Calculated properties

With PBE, we obtain for monoclinic CsInTe$_{2}$ (C2/c) a formation energy per atom of -0.73 eV per atom. Calculations on hexagonal Gd$_{2}$Ru$_{3}$Os (P6$_{3}$/mmc) with r²SCAN yield a magnetization M of 2.06 Bohr magnetons per atom. Calculations on Cu(IO3)3 (P63) with r2SCAN+rVV10 yield a ρ of 5.36 g/cm3, a formation energy with respect to competing phases of 25 meV atom⁻¹ and a cohesive energy of 3.00 eV per atom. Calculations on tetragonal RbVF$_{4}$ (P4/mbm) with r2SCAN+U yield a ρ of 3.81 g/cm3 and a formation energy with respect to competing phases of 7 meV atom⁻¹. With r²SCAN, we obtain for rhombohedral NaWF$_{7}$ (R3) a r2SCAN high-frequency relative permittivity of 2.06. Calculations on triclinic Fe$_{2}$AlMoO$_{6}$ (P1) with r2SCAN+U yield a maximum local magnetic moment of 3.86 Bohr magnetons, a μ_0M_s of 0.79 T and an energy gain of the FM state over the most stable alternative spin configuration of 28 meV per magnetic atom. Calculations on monoclinic Ba$_{2}$LaNbO$_{6}$ (P2$_{1}$/c) with HSE06 yield a formation energy per atom of -3.11 eV per atom. With r²SCAN, we obtain for trigonal Li$_{4}$MnOCl$_{4}$ (P-3m1) a ρ of 2.59 g/cm3, a formation energy with respect to competing phases of 89 meV atom⁻¹ and a cohesive energy of 3.70 eV per atom.